We ran PBEsol on r2SCAN geometries on antimony on the molybdenum sublattice at the γ_us configuration for (110) slip by 1/2[11̄1] in molybdenum (Mo) [Im3̄m] (remark: not checked against measurements; the reference site may not be converged) and found that its segregation energy at the site closest to the fault plane (negative = bound) is -0.821 eV.
When Ga in place of one Ni atom 0.7 Å below the Ni-terminated δ-Ni2Si(100) surface (axes b < a < c, Ga relaxes off the site) is calculated with BEEF-vdW on rescaled rev-vdW-DF2 geometries (remark: the same calculation in rev-vdW-DF2 missed its lab check on pure metals; reference state: a host atom moved far off its site), the energy of the impurity at this site relative to the same kind of site 3.8 Å deep (negative means more stable here) is -1.38 eV.
We ran r2SCAN (VASP) on Si_Ga at the (110) APB in gallium antimonide (GaSb) [F4̄3m] (q = +1) (remark: not checked against measurements) and found that its segregation energy at the site closest to the fault plane (negative = bound) is -0.205 eV.
When Zr_Ru at the (0001) I1 stacking fault in ruthenium (Ru) [P6₃/mmc] is calculated with PBEsol on r2SCAN geometries (remark: not checked against measurements), the segregation energy at the site closest to the fault plane (negative = bound) is -0.375 eV.
When Te_N at the (0001) I1 stacking fault in aluminum nitride (AlN) [P6₃mc] (q = +1) is calculated with r2SCAN (remark: not checked against measurements; a lower structure may be missing), the dopant segregation energy at the site closest to the fault plane, taken from the side of the polar fault with the lower dopant energy, negative values meaning segregation is favored is -0.115 eV.
We ran PBEsol on r2SCAN geometries on Mn_Al at the (110) APB in aluminum arsenide (AlAs) [F4̄3m] (after a lateral shift from the ideal structure, charge state -1) (remark: not checked against measurements; the reference site may not be converged) and found that its segregation energy at the site closest to the fault plane (negative = bound) is 0.291 eV and its minimum segregation energy among sites near the fault, negative if attractive is -0.097 eV.
When substitutional Si on the As site at the (111) intrinsic stacking fault in indium arsenide (InAs) [F4̄3m] (q = -1) is calculated with r2SCAN (VASP) (remark: not checked against measurements; uncertain by about 0.005 eV from the potential step across the fault), the dopant segregation energy at the site closest to the fault plane, taken from the side of the polar fault with the lower dopant energy, negative values meaning segregation is favored is 0.031 eV and the dopant segregation energy at the most favorable site near the fault, taken from the side of the polar fault with the lower dopant energy, negative values meaning segregation is favored is 0.008 eV.
When P_N at the ESF on the (0001) plane in gallium nitride (GaN) [P6₃mc] (q = 0) is calculated with PBEsol on r2SCAN geometries (remark: not checked against measurements), the segregation energy at the site closest to the fault plane (negative = bound) is -0.066 eV and the minimum segregation energy among sites near the fault, negative if attractive is -0.074 eV.
We ran r2SCAN on iron interstitial at a coherent twin boundary (CTB) lying on (111) in silicon (Si) [Fd3̄m] (q = 0) (remark: not checked against measurements) and found that its segregation energy at the lowest-energy site in the fault (negative = bound) is -0.016 eV.
When a single Ru-for-Si substitution in the terminating Co/Si plane of CoSi(100) is calculated with RPBE on rescaled rev-vdW-DF2 geometries (remark: the same calculation in rev-vdW-DF2 missed its lab check on pure metals), the energy of the impurity at this site relative to the same kind of site 4.4 Å deep (negative means more stable here) is -0.53 eV.
We ran HSE06 on r2SCAN geometries on substitutional Li on the Zn site at the (111) intrinsic stacking fault in zinc telluride (ZnTe) [F4̄3m] (q = -1) (remark: not checked against measurements) and found that its dopant segregation energy at the site closest to the fault plane, taken from the side of the polar fault with the lower dopant energy, negative values meaning segregation is favored is 0.003 eV.
When substitutional As on the Ge site at the (111) intrinsic stacking fault in germanium (Ge) [Fd3̄m] (q = +1) is calculated with HSE06 on r2SCAN geometries (VASP) (remark: not checked against measurements), the segregation energy at the site closest to the fault plane (negative = bound) is -0.026 eV.